DFT results

Formula & Space group & Case & Functional & Remark & Result \\
\hline
La$_3$SbO$_7$ & Cmcm & - & r2SCAN & - & rms displacement at 298 K (La, a) 0.084 Å; rms displacement at 298 K (La, b) 0.070 Å; rms displacement at 298 K (La, c) 0.065 Å; rms displacement at 298 K (Sb, a) 0.059 Å; rms displacement at 298 K (Sb, b) 0.054 Å; rms displacement at 298 K (Sb, c) 0.053 Å \\
BaCa$_4$Te$_5$ & C2/m & temperature: 600 K & r2SCAN+rVV10 & - & frequency below which heat is carried (50%) 40 cm-1; frequency below which heat is carried (90%) 82 cm-1 \\
delafossite YCuO2 & R-3m & - & r2SCAN & - & band edge's slope at 300 K (valence edge at a fixed lattice) 0.22 meV/K; band edge's zero point shift (valence edge at a fixed lattice) 170 meV; band edge's shift at 300 K (valence edge at a fixed lattice) 214 meV \\
YWB$_4$ & Pbam & - & r2SCAN with spin–orbit coupling & The undoped crystal's own electrons and holes change the coefficient by 10 μV/K or more up to 10¹⁸ per cm³ at 300 K, up to 10¹⁹ at 600 K and up to 10²⁰ at 900 K, and the second set's often at heavier doping and lower temperature too. Those values, of which some even have their sign reversed, hang on the gap, and on giving electrons and holes the same relaxation time. r2SCAN usually makes a gap too narrow. HSE06 gives these bands a gap of 0.44 eV & undoped conductivity over relaxation time (300 K) 0.021 ×10¹⁸ per Ω m s; undoped conductivity over relaxation time (600 K) 0.95 ×10¹⁸ per Ω m s; undoped conductivity over relaxation time (900 K) 4.2 ×10¹⁸ per Ω m s \\
Ti$_2$VO$_3$(PO$_4$) & P1 & - & r2SCAN+U and HSE06 & - & highest polar longitudinal frequency 1178 cm-1 \\
Zr$_2$SbP & P6$_3$/mmc & - & PBEsol with spin–orbit coupling & - & plasma energy 2.3 eV; root mean square Fermi speed 0.41 ×10⁶ m/s; states of both spins at Fermi level 0.26 per eV per atom; electron phonon coupling lambda 0.13; transport electron phonon coupling 0.15; phonon energy below which half of the transport coupling lies 22 meV \\
AuCa$_2$N & No. 63 & - & r2SCAN & - & vibrational free energy (50 K) 37 meV/atom; vibrational free energy (100 K) 32 meV/atom; vibrational free energy (200 K) 12 meV/atom; vibrational free energy (298 K) -18 meV/atom; vibrational free energy (600 K) -150 meV/atom; vibrational free energy (1000 K) -385 meV/atom \\
Al4SiO8 & C2/m & at 300 K & r2SCAN & - & cubic forces at classical thermal displacements percent of harmonic 11; four phonon percent of heat carrying phonons scattering 3; tunnelling percent of conductivity 2 \\
GeNb$_2$O$_6$ & C2/c & holes & HSE06 with spin–orbit coupling & - & highest power factor over relaxation time (300 K) 9.3 ×10¹⁰ W/(m K² s); highest power factor over relaxation time (600 K) 16 ×10¹⁰ W/(m K² s); highest power factor over relaxation time (900 K) 18 ×10¹⁰ W/(m K² s) \\
1T-tin(IV) selenide & P$\bar{3}$m1 & n-type carriers & HSE06 with spin–orbit coupling & - & Seebeck coefficient at 600 K (doping 1e+18 per cm³) -614 μV/K; Seebeck coefficient at 600 K (doping 1e+19 per cm³) -416 μV/K; Seebeck coefficient at 600 K (doping 1e+20 per cm³) -224 μV/K; Seebeck coefficient at 600 K (doping 1e+21 per cm³) -68 μV/K \\
SrRuVO$_6$ & P3 & - & r2SCAN & - & mean on site force constant (Sr) 93 N/m; mean on site force constant (Ru) 572 N/m; mean on site force constant (V) 413 N/m; mean on site force constant (O) 215 N/m \\
Sr$_6$TeSe$_2$S$_3$ & C2/m & - & r2SCAN+rVV10 and r2SCAN & - & strongest infrared line 169 cm-1; strongest infrared line's intensity 589 km/mol; total infrared intensity 3272 km/mol; highest polar longitudinal frequency 264 cm-1 \\